DFT results

amorphous Hf24.2W6.8O68.9 / DFT (r2SCAN) (remark: a learned potential made the glass) / εs: 14.8
amorphous Hf60Ta24Nb16 oxide / DFT (r2SCAN) (remark: a learned potential made the glass) / εs: 20.6